First-principles data

Crystal, Symmetry, System, Method, Remark, Result
polar orthorhombic (Pca21) ZrO2 with Lu on 6.25% of the cation sites and Nb on 6.25% of the cation sites, -, "stress-free, one quasi-random Zr28Lu2Nb2O64 cell", HSE06, not checked against measurements, bulk modulus (Voigt–Reuss–Hill average) 198 GPa; polycrystalline shear modulus in the Hill approximation 105 GPa
α-cristobalite SiO2(101) with 4.9 single silanols per nm², -, "N atom (in C11H24N3Zr; bonded to 2 C and Zr; accepting an H bond from O; one of 2 alike) of reacted ZrCp(NMe2)3 (turned into C11H24N3Zr (with H from the slab, on O)), coverage 0.61 per nm²", r2SCAN on r2SCAN+rVV10 geometries, other products may be lower, "ground-state Bader charge of N -1.28 e; Bader charge on core-ionised N, counting the hole's positive charge -1.21 e; screening electrons gained by the adsorbate with the core hole (Bader count, which overstates charge transfer) 0.13; range (max − min) of N 1s shifts over like atoms in the initial-state approximation 0.23 eV"
fcc Cu(110) capped with a thin melt-quenched TiN layer, -, "surface cell of 108 Å², layer of 44 atoms/nm², ensemble average over 2 samples", r2SCAN, a learned potential made the layer, average Cu–N bond length between deposited atoms and the substrate 2.08 Å; average Cu–Ti bond length between deposited atoms and the substrate 2.84 Å
C11b WSi₂(110)/C11b WSi₂(110) interface containing 7.1 × 10¹⁴ N atoms/cm², -, "bottom layer named first, in-plane close-packed directions parallel", r2SCAN, an idealized interface; a lower structure may exist, net Bader charge of the N normalized to interface area -15.8 e/nm²
amorphous La2Si2O7, -, "reaction La-O + HF → La-F + H-O of one molecule with one La-O bond, at one 2.46 Å bond picked as typical, with the attacked La bonded to 6 O, and the leaving O to 1 Si and 2 La at angles of 120° and 132° to the bond", r2SCAN+rVV10, a learned potential made the glass; other bonds change too; the molecule falls apart with no barrier, zero-point contribution to the energy of reaction (referenced to the isolated molecule and pristine glass) 0.11 eV
cleavage of the Si–N bond of the silicon nitride cluster model Si(NH₂)₂F-NHSiH₃ by H₃PO₄ in aqueous solution, -, "1 further explicit water, etchant at 1 mol/L, associative path", B3LYP-D4/C-PCM, "this method missed its lab check; probably overstates the barrier, as another protonated group would leave first; ωB97M-V's Si-N barriers are far below those from measured etch rates", free energy rise between the two structures that determine the ωB97M-V barrier (25 °C) 25.7 kJ/mol
a-Si₃N₄ surface bearing 4.3 NH₂ groups and 4.3 NH groups per nm², -, "reaction N-H* + Si2Cl6 → N-Si(SiCl3)Cl2* + HCl, 1.16 nm² supercell, gas pressure 10 Pa", transition-state theory on ωB97M-V//r2SCAN+rVV10, not checked against measurements; its edge-sharing tetrahedra may be unusually reactive; one patch of a glass that a learned potential made; the adsorbed by-product has given its proton to another atom; the slab has a lower form, "E_a,des of the gaseous product at 250 °C (Arrhenius) 0.70 eV; log10(k_des/s⁻¹) of the gaseous product at 250 °C 9.8"
breakup of surface-bound CCHCHCCHC into adsorbed CHCCHCHC and a C adatom on the (111) face of rhodium already carrying 6.0 oxygen atoms per square nanometer, -, 1.01 nm² surface supercell, harmonic transition-state theory on rev-vdW-DF2, "this method missed its lab check on clean surfaces' barriers; the layer rearranges into a higher form than its reference, and a lower one may exist", "base-10 logarithm of the forward reaction rate constant in s⁻¹ at 200 °C -1.8; base-10 logarithm of the forward reaction rate constant in s⁻¹ at 300 °C 0.8; base-10 logarithm of the forward reaction rate constant in s⁻¹ at 400 °C 2.6; log10(k_rev/s⁻¹) at 300 °C, per site at unit coverages 4.1"
In₂O₃ in the amorphous phase, -, "H atom (neighbours In at 1.80 Å (which has 4 O), In at 2.25 Å (5 O); nearest O at 2.59 and 2.62 Å) at an O vacancy holding two H (charge +2; as one H on metal and a hydroxyl; the missing O was bonded to 4 In; nearest metals In at 2.0 Å, In at 2.3 Å, In at 2.4 Å, In at 3.0 Å and In at 3.7 Å)", HSE06 on r2SCAN geometries, "such values missed their lab check, which had only other elements; a learned potential made the glass", ²H QCC (C_Q) 0.043 MHz; quadrupole asymmetry parameter η 0.28
"Zr-doped InGaZnO₄ (R3m, 6.25% of In sites, 7.7×10²⁰ cm⁻³)", -, "Ga/Zn layer-ordered crystal, periodic neutral dopants, pristine r2SCAN cell, no SOC", LAK on r2SCAN geometries, not checked against measurements, Fermi level relative to the conduction band minimum of the undoped host at the same electron concentration with a jellium background 0.973 eV
"hydroxylated monoclinic ZrO2(-111), with 4.5 bridging OH per nm², carrying the product of O-H* + RuCp2 → O-Ru(C5H5)* + CpH", -, "H2 adsorbed, 1.33 nm² cell, gas at 10 Pa", transition-state theory on HSE06-D3(BJ)//r2SCAN+rVV10, not checked against measurements; the precursor's own reaction is doubtful, "log10 of the fractional coverage of physisorbed or chemisorbed intact molecules in equilibrium with the gas at 250 °C, not counting reactions -8.3"
Sb-substituted 3C-SiC (F-43m) at a doping level of 1.8×10²¹ atoms/cm³ (3.7% of C lattice positions), -, "neutral dopants arranged periodically, fixed undoped r2SCAN cell, without spin-orbit interaction", LAK on r2SCAN geometries, the same calculation in HSE06 missed its lab check, "m*_e,opt 0.386 m_0; unscreened Drude plasma energy 2.53 eV"
gas-phase dissociative electron attachment e⁻ + ZrCl3(NEtMe) → ZrCl3 + NEtMe⁻, -, -, r2SCAN-D4//ωB97X-D3(BJ), not checked against measurements, thermochemical threshold at 0 K 3.20 eV
pair of neutral Na and Cl atoms in vacuum, -, "lowest electronic state found, unrestricted calculation", scalar-relativistic r2SCAN, -, ⟨S^2⟩ at 0.125 Å separation 1.00; ⟨S^2⟩ at 0.15 Å separation 1.00; ⟨S^2⟩ at 0.2 Å separation 1.00; ⟨S^2⟩ at 0.25 Å separation 1.00; ⟨S^2⟩ at 0.3 Å separation 1.00; ⟨S^2⟩ at 0.35 Å separation 6.00
substitutional Mn on Si sites at the (112)[11̄0] symmetric tilt grain boundary of C11b-MoSi₂, -, area per solute atom of 0.82 nm², r2SCAN, not checked against measurements, "Rice-Wang ΔW_sep per solute, most favorable free-surface site on either side of the fracture (< 0 embrittling) 0.07 eV; change in work of separation per unit area (solute at its most stable site on either fracture surface) 0.01 J m-2; surface segregation energy from a substitutional site in bulk MoSi₂, solute at its most stable site on either fracture surface (negative if bound) -0.60 eV"
"otherwise clean Si(001)-2×1, with its top layer of Ge", -, "reaction GeH2* → Ge* + H2(g) (elimination from an adsorbed fragment; the group's H leaves with one of its own H atoms) bridging the two atoms of one dimer (Ge and Ge), 2.36 nm² cell", r2SCAN+rVV10, the surface rearranged as it relaxed, ZPE correction to E_a -0.09 eV; ZPE(separated products) − ZPE(initial state) -0.13 eV
dissociative electron attachment to gas-phase Rh(SiH₃)(CO)₂ producing Rh(CO)₂⁻ and SiH₃, -, -, ωB97M-V//ωB97X-D3(BJ), not checked against measurements, thermochemical threshold at 0 K 1.10 eV
dissociation of adsorbed CH₂CHCH into adsorbed CHCHCH and H on the Al/Co-terminated CoAl(110) surface, -, -, harmonic transition-state theory on rev-vdW-DF2, this method missed its lab check on barriers, "base-10 logarithm of the forward reaction rate constant in s⁻¹ at 200 °C 9.5; base-10 logarithm of the forward reaction rate constant in s⁻¹ at 300 °C 10.1; base-10 logarithm of the forward reaction rate constant in s⁻¹ at 400 °C 10.5; log10(k_rev/s⁻¹) at 300 °C, per site at unit coverages 7.0"
gas-phase reaction SiMeCl3 + HF → SiFCl3 + CH4, -, -, ωB97M-V//PBE0-D3(BJ), not checked against measurements; the barrier from the reactants' complex may be much higher, "ΔH^‡ at 298 K for one step, referenced to isolated reactants 165.6 kJ/mol; single-step activation free energy from separated reactants at 298 K and 1 bar 209 kJ/mol; single-step activation free energy from separated reactants at 500 K and 1 bar 240 kJ/mol; single-step activation free energy from separated reactants at 700 K and 1 bar 271 kJ/mol"
a-InGaZnO (In:Ga:Zn = 5:1:3), -, "O atom (bonded to 4 In; 3.62 Å from the defect) at an O vacancy holding one H (charge -1; as H on metal; the missing O was bonded to 3 In and 1 Zn; nearest metals In at 1.7 Å, Zn at 2.1 Å, In at 2.5 Å, In at 2.6 Å and In at 3.4 Å)", HSE06 on r2SCAN geometries, "such values missed their lab check; a learned potential made the glass; it may ionize in a larger cell; metals trap two of the electrons, and in HSE06 such forms are almost never as stable as charge +1", electric quadrupole coupling constant C_Q of the O-17 nucleus 1.21 MHz
uncovered (110) face of tungsten, -, "Cl atom (in Cl2MoO; bonded to Mo, and to 2 W of the surface) of the adsorbed product of the step MoO2Cl2 → MoOCl2* + O*, adsorption density 0.88 nm⁻²", r2SCAN ΔSCF on r2SCAN+rVV10 geometries, not checked against measurements; the product may have lower forms, "Cl 2p3/2 binding energy shift relative to Cl bonded to Mo in gas-phase MoO₂Cl₂ (work function of the adsorbate-free surface added) -2.66 eV; Cl 2p3/2 binding-energy shift excluding final-state relaxation, relative to Cl bound to Mo in gaseous MoO₂Cl₂ and aligned to the vacuum level by adding the adsorbate-free work function 0.31 eV; Cl 2p3/2 final-state shift (screening part only) vs. Mo-bonded Cl in MoO₂Cl₂(g), after adding the adsorbate-free surface work function -2.97 eV"
RhAl, Pm-3m, "Ga on Al's site at the antiphase boundary on (110), with a shift of 1/2[1-11], after sliding sideways from the ideal structure", PBEsol on r2SCAN geometries, not checked against measurements, segregation energy at the site closest to the fault plane (negative = bound) -0.213 eV
reactant complex of the gas-phase reaction HfCp2Cl2 + SiH3OH → Hf(OSiH3)Cp2Cl + HCl, -, "singlet; second reactant: a molecular model of a lone silanol, in its smallest model; surface modeled: silica", PW6B95-D3(BJ)//ωB97X-D3(BJ), not checked against measurements, relative enthalpy at 298 K (vs. separated reactants) -28.2 kJ/mol
AlCl₃ adsorbed on the Al-terminated θ-CuAl₂(001) surface, -, -, rev-vdW-DF2, this method missed its lab check, "binding energy to the surface (negative if bound) -1.83 eV; ΔE_f (vs. Al(s), HCl(g), H₂(g)) -4.83 eV"
N2H4 adsorbed on Ru(0001) precovered with 5.9 NH per nm², -, 1.02 nm² cell, optB88-vdW//rev-vdW-DF2, the same calculation in rev-vdW-DF2 missed its lab check on clean surfaces, binding energy to the surface (negative if bound) -1.24 eV; shift in adsorption energy vs. the clean surface (positive if weaker) 0.44 eV
disilicon dinitride oxide (Si₂N₂O), "Cmc2₁, #36", "Co dopant on a Si site (CoSi), minimum-energy configuration at every charge state", HSE06, not checked against measurements, "relaxation volume (charge state -2, electron reservoir at the VBM) 14.7 Å^3; V_rel (q = -2, E_F = CBM) -3.8 Å^3"
amorphous gallium zinc oxide with an atomic Ga:Zn ratio of 5:1, -, "O atom (neighbours Ga at 1.88 Å (which has 4 O), Ga at 1.98 Å (4 O), Ga at 2.05 Å (5 O), Zn at 2.15 Å (4 O); 3.74 Å from the defect) at an O vacancy holding one H (charge -1; as H on metal; the missing O was bonded to 3 Ga; nearest metals Ga at 1.3 Å, Ga at 2.0 Å, Ga at 2.4 Å, Ga at 3.0 Å and Ga at 3.5 Å)", LAK ΔSCF on r2SCAN geometries, "not checked against measurements; a learned potential made the glass; metals trap two of the electrons, and in HSE06 such forms are almost never as stable as charge +1; without the cell's charged background, about 0.2 eV higher per unit of positive charge", O 1s core-level binding energy shift relative to the O average in the defect-free film 0.25 eV
amorphous In-Ga oxide (In:Ga = 3:1), -, "O atom (bonded to 2 In and 1 Ga; 2.89 Å from the defect) (the lower in coupling of 2 such) at an O vacancy holding one H (charge -1; as H on metal; the missing O was bonded to 1 In and 2 Ga; nearest metals Ga at 1.8 Å, In at 2.0 Å, Ga at 2.7 Å, Ga at 3.0 Å and Ga at 3.5 Å)", r2SCAN, "such values missed their lab check; a learned potential made the glass; it may ionize in a larger cell; metals trap two of the electrons, and in HSE06 such forms are almost never as stable as charge +1", electric quadrupole coupling constant C_Q of the O-17 nucleus -5.11 MHz; quadrupole asymmetry parameter η 0.51
otherwise clean (110)-oriented GaAs surface, -, "reaction CH3* → CH3(g) (desorption of a radical) at a surface Ga atom, one As neighbor left uncapped, A_cell = 1.35 nm²", r2SCAN+rVV10, -, length of the Ga-C bond before it breaks 1.96 Å
reaction Ti(CH3)2Cp2(g) + Si2Cl6(g) + 7 H2(g) → TiSi2(s) + 6 C2H4(g) + 6 HCl(g), -, -, r2SCAN+rVV10//rev-vdW-DF2, "this method missed its lab check, putting depositions too far uphill", E_elec(products) − E_elec(reactants) 5.84 eV; reaction free energy at 200 °C with each gas at 1 bar 3.36 eV; reaction free energy at 300 °C with each gas at 1 bar 2.76 eV; reaction free energy at 400 °C with each gas at 1 bar 2.18 eV
one Cr atom on defect-free freestanding single-layer 1H-MoSe₂, -, -, RPBE on r2SCAN+rVV10 geometries, the same calculation in r2SCAN+rVV10 missed its lab check, "E_b at the lowest-energy site, relative to the free atom (positive = bound) 0.64 eV; saddle-point energy for passing through, measured from the free-atom limit 0.85 eV"
SiH₂ adsorption on Si(100)-2×1 with a single H on each atom of every dimer, -, "molecular adsorbate, areal density 0.85 nm⁻²", r2SCAN+rVV10, "not checked against measurements; at best metastable, as a reacted form is lower in r2SCAN+rVV10", ΔE_ads (negative means binding) -1.22 eV